First-principles data

* NbO2 (110) (I41/a, tetragonal), O termination above O and Nb: r²SCAN outer atoms move out from slab middle (O) -0.18 Å
* In2Se3 (10-12) (P-3m1, trigonal), Se termination above In: r2SCAN+rVV10 outer atoms move out from slab middle (Se) 0.12 Å
* Mg2(BO3)F (210) (Pnma, orthorhombic), O2F termination above O: r²SCAN outer atoms move out from slab middle (O) -0.07 Å, outer atoms move out from slab middle (F) 0.01 Å
* MnCo4Ge6 (I-42m), (101) surface, ending in half a plane of MnGe over Ge: r²SCAN outer atoms move out from slab middle (Ge) -0.26 Å, outer atoms move out from slab middle (Mn) -0.25 Å
* Ti3SiN (130) (Cmcm, orthorhombic), Si termination above Ti: r²SCAN outer atoms move out from slab middle (Si) 0.12 Å
* W4Mo5 (100) (I4/mmm, tetragonal), a half layer of Mo termination above W2Mo: r²SCAN outer atoms move out from slab middle (Mo) -0.25 Å
* B27 YCu (001), YCu termination above YCu: r²SCAN outer atoms move out from slab middle (Y) -0.09 Å, outer atoms move out from slab middle (Cu) -0.21 Å
* NbS3-HP (101), S termination above a half layer of S and NbS: r2SCAN+rVV10 outer atoms move out from slab middle (S) -0.07 Å
* Na2Pr4O2Cl9 (P21/m), (001) surface, ending in Cl over 2 Na: r²SCAN outer atoms move out from slab middle (Cl) -0.01 Å
* Sr6Mg7H26 (C2/m), (010) surface, ending in half a plane of Mg2H16 over Sr6Mg5H10: r²SCAN outer atoms move out from slab middle (Mg) 0.17 Å
* RbSb2 (C2/m), (100) surface, ending in Rb over Sb: r2SCAN+rVV10 outer atoms move out from slab middle (Rb) -0.25 Å
* GaGeSb (10-10) (P-3m1, trigonal), a half layer of Ga termination above GeSb: r2SCAN+rVV10 outer atoms move out from slab middle (Ga) -1.11 Å